Calculated properties

DFT (PBEsol) gives a neutral Kr interstitial in EuMg2Sb2 (P-3m1) (30-atom cell) a largest shift of a host atom of 0.090 Å.
DFT (PBEsol) gives a neutral C interstitial defect in Mn7P4 (P-6m2, No. 187) (33 atoms/cell) a largest shift of a host atom of 0.508 Å.